{"formula": "ReMnSr2Si2", "sg": "P-4m2", "xc": "DFT-LDA", "remark": "doubtful: it includes the strain energy of another functional's geometry", "energy of mixing from SrMnSi and SrReSi in the P4/nmm structure [meV/atom]": -0.855}